DFT results

Ga$_4$SnSb$_2$Se (I$\bar{4}$2m, No. 121) by r²SCAN+rVV10 -> elastic shear modulus 31 GPa, Young's modulus (Y) 79 GPa
MnNi$_2$Pt$_3$ (P4/mmm, No. 123) by DFT-r2SCAN -> formation enthalpy -0.34 eV atom⁻¹
LiMg$_2$InS$_4$ (P4/mmm, No. 123) by DFT-r2SCAN -> volume 18.0 Å^3/atom
MgSb2S4 (C2/m) by DFT-r2SCAN -> elastic shear modulus 14 GPa, Young's modulus (Y) 34 GPa
MnCoNiGa (P42/mmc) by DFT-r2SCAN -> elastic shear modulus 94 GPa, Young's modulus (Y) 239 GPa
CsK7Si8 (Pa-3) by DFT-HSE06 -> theoretical min. direct gap 2.26 eV, theoretical band-gap energy (incl. SOC) 2.24 eV
KNaSr$_3$Ir$_8$Si$_8$ (I4mm, No. 107) by r²SCAN+rVV10 -> volume 18.6 Å^3/atom
TlNbO$_4$ (P2/c, No. 13) by DFT-HSE06 -> formation enthalpy -1.87 eV atom⁻¹